Computed values

Q: What does PET-MAD-S 1.6+D3(BJ) (machine-learned potential) give for ScBi<sub>2</sub>SbTe<sub>6</sub> in No. 8 (remark: without LO-TO splitting)?
A: The top zone-centre optical mode is 212 1/cm.

Q: What does PET-OMat-S (machine-learned potential) give for TaNbAsP in No. 44 (remark: without LO-TO splitting)?
A: The top zone-centre optical mode is 367 1/cm.

Q: What does DFT-PBEsol give for neutral interstitial H in HfCo<sub>2</sub> in No. 227 (24-atom cell, Hf-rich)?
A: The formation energy E<sub>f</sub> is 0.1 eV.

Q: What does PBE+D3(BJ) give for a nanosheet of W<sub>2</sub>S<sub>3</sub>Se in No. 31 (2 layers) (remark: doubtful)?
A: The ionization energy is 5.5 eV.

Q: What does DFT-PBE give for C-site Ga (next to 4 C) in SiC in No. 25 (under +2.4% of biaxial strain in the (010) plane, 1 in 16)?
A: The substitutional energy is -2.4 eV.

Task: estimate the PBE+D3(BJ) result for a neutral S-on-Se antisite in NbMoS2Se2 in P-6m2 (24-atom cell).
Answer: average outward relaxation of the first-neighbor shell around the defect -0.025 Å and max. displacement of host atoms 0.025 Å

Task: estimate the r²SCAN+rVV10 result for NaCl-type RbH(110) (10.5 Å film).
Answer: ionization energy 3.3 eV

Q: What does optB88-vdW give for the (11-20) surface of YAlO3 in R-3c (10.5 Å film)?
A: The ionization energy is 6.7 eV.

Task: estimate the DFT-PBE result for Se-site As (site 1 of 3) in HfSnSSe<sub>3</sub> in No. 156 (1 in 12) (remark: doubtful: it includes the strain energy of another functional's geometry).
Answer: substitutional energy 2.1 eV

Task: estimate the DFT-PBEsol result for HP3-SiS<sub>2</sub>(110) (13.6 Å film).
Answer: average nearest-neighbor distance ⟨d<sub>NN</sub>⟩ 2.100 Å, slab thickness between the outermost nuclei 13.24 Å and closest atom–atom distance 1.947 Å

Q: What does DFT-PBEsol give for NiCu<sub>3</sub>(010) in No. 12 (3.8 Å film) (remark: doubtful)?
A: The density of states within about 0.2 eV of the Fermi energy is 0.567 states/eV per atom.

Task: estimate the HSE06@PBE result for a (10-10)-oriented slab of ZnS (about 13 Å thick, with Te for the outermost S).
Answer: theoretical direct gap E<sub>g</sub>,dir 1.543 eV

Q: What does DFT (LDA) give for ScInGa<sub>2</sub>O<sub>6</sub> in No. 146?
A: The ΔE<sub>mix</sub> vs. R3c ScGaO<sub>3</sub> and R3c InGaO<sub>3</sub> is 4.712 meV per atom.

Task: estimate the DFT-PBE result for VB(110) in No. 225 (6.1 Å film).
Answer: surface energy σ 4.0 J/m^2

Task: estimate the DFT-PBE result for Ta<sub>3</sub>Ti in No. 225.
Answer: V/N 18 Å^3/atom

Q: What does HSEsol give for the (11-20) surface of Mg3P2 in P-3m1 (8.3 Å film)?
A: The theoretical band gap E<sub>g</sub> is 1.6 eV.
Experimentally, bulk Mg3P2 (Ia-3) has a band gap of 1.6 eV (approximate value).

Task: estimate the SevenNet-0 (machine-learned potential) result for TiRu<sub>2</sub>GeO<sub>8</sub> in No. 71.
Answer: polycrystalline shear wave velocity 3.415 km s⁻¹ and Debye temperature Θ<sub>D</sub> from the average sound velocity 520.4 K

Q: What does r²SCAN+rVV10 give for the (100) surface of CaAg in Cmcm (6.2 Å film)?
A: The density of states within about 0.2 eV of the Fermi energy is 0.620 states/eV per atom.

Q: What does MACE-MPA-0 (machine-learned potential) give for neutral Ga on the Sb site in Ga<sub>4</sub>SbAs<sub>3</sub> in No. 215 (32-atom cell, from the pure elements)?
A: The formation energy E<sub>f</sub> is 0.6 eV.

Q: What does SevenNet-l3i5 (machine-learned potential) give for Ta2MoCo9 in R-3m?
A: The V/N is 12 Å^3/atom.

Task: estimate the PBE+D3(BJ) result for InPN2 in P3m1.
Answer: a-axis length 2.987 Å, unit-cell parameter c 7.168 Å, density ρ 5.210 g cm⁻³, average nearest-neighbor distance ⟨d<sub>NN</sub>⟩ 1.813 Å and average spacing between neighboring layers 7.168 Å

Q: What does MACE-MPA-0 (machine-learned potential) give for neutral Ge on the Si site (site 1 of 2) in GeSi<sub>3</sub>O<sub>8</sub> in No. 5 (24-atom cell, from the pure elements)?
A: The formation energy E<sub>f</sub> is 3.6 eV.

Task: estimate the RPBE result for In<sub>2</sub>Al<sub>5</sub> in No. 12.
Answer: density of states within about 0.2 eV of the Fermi energy 0.403 states/eV per atom

Task: estimate the DFT-HSE06 result for a neutral N vacancy (site 1 of 8) in Hf2ZrSi3N8 in P1 (28-atom cell).
Answer: theoretical gap between the highest occupied and lowest unoccupied levels 1.024 eV, total spin moment m<sub>s</sub> of the cell 1 Bohr magnetons and largest atomic spin magnetic moment 0.055 Bohr magnetons